Q: What does PBE give for the (001) orthorhombic Ca3NAs surface (10.0 Å thick film)?
A: The electron affinity is 0.5 eV.

Task: estimate the PBEsol result for Ta5NbAs2P4 in Cm.
Answer: formation energy -0.9 eV per atom

Q: What does PBE give for Ga4N3As in Cm, monoclinic (remark: doubtful: it includes the strain energy of another functional's geometry)?
A: The formation energy is -0.1 eV per atom.

Task: estimate the rev-vdW-DF2 result for Pt2Pd2Se6TeS in P1.
Answer: formation energy -0.2 eV per atom

Q: What does PBE give for ordered Hf0.5Zr0.5N in P4/mmm, tetragonal?
A: The lattice constant a is 3.230 Å, the lattice constant c is 4.563 Å, the density is 10.38 g/cm³, the mean distance to the nearest neighbour is 2.282 Å and the shortest distance between two atoms is 2.282 Å.

Q: What does MACE-MPA-0+D3(BJ) (machine-learned potential) give for the W_Mo[0] defect in ordered W0.5Mo0.5Se2 in Pmmn, orthorhombic (24-site supercell, all Δμ = 0 relative to the elemental phases)?
A: The formation energy is 0.3 eV.

Task: estimate the PET-MAD-S 1.6 (machine-learned potential) result for the V_As[0] defect (next to 2 Ga and 2 In) in InGa2As3 in Cm, monoclinic (30-site supercell, all Δμ = 0 relative to the elemental phases).
Answer: formation energy 2.4 eV

Task: estimate the r2SCAN result for the Cu_Al[0] defect (next to 8 Al, 1 Cu and 5 Ni) in Ni2CuAl3 in P4mm, tetragonal (24-site supercell, all Δμ = 0 relative to the elemental phases) (remark: doubtful: it includes the strain energy of another functional's geometry).
Answer: formation energy 0.7 eV